DFT results

At the HISS level, an O vacancy in amorphous In-Ga-Zn oxide (In:Ga:Zn = 1:3:6) (mean over sites, Fermi level at the conduction band minimum, against ½O2) (remark: a learned potential made the glass; not checked against measurements) shows a formation energy (charge +2) of 4.89 eV. At the optB88-vdW//rev-vdW-DF2 level, C2H2 on CH3C-precovered Rh(111) (4.0 CH3C/nm²) (surface cell area 1.01 nm²) (remark: the same calculation in rev-vdW-DF2 missed its lab check on clean surfaces) shows an adsorption energy (negative if bound) of -2.58 eV and a change in adsorption energy from the clean surface (positive if weaker) of 0.13 eV. According to PBE0-D3(BJ) on r²SCAN+rVV10 geometries, the reaction Al-O + H2S → Al-SH + H-O of one molecule with one Al-O bond in amorphous Al2O3 network (bond with the minimum transition-state energy among those sampled) (remark: barely checked against measurements; a learned potential made the glass; probably about 0.2 eV too low, to judge by coupled cluster on molecules; the search is unsure in glasses with a metal; the molecule may have easier ways to react; the attacked bond doesn't fully break; a higher saddle may lie on the way) has an activation barrier (from the molecule's lowest state beside the bond) of 0.31 eV. At the optB88-vdW//rev-vdW-DF2 level, CHC* -> CH* + C* at the Si-terminated tetragonal MoSi2 (112) surface (remark: the same calculation in rev-vdW-DF2 missed its lab check; a much lower path may exist) shows an activation barrier from the adsorbed reactant of 2.05 eV.